First-principles data

A (1 1 1) slab of Rh-Ni compound RhNi₃ (Pm-3m, #221) (8.2-Å-thick slab) was studied in HSEsol (remark: doubtful: the run may have ended in a false, metastable or unconverged electronic or spin state), where its magnetic moment per atom equals 0.96 μ_B/atom.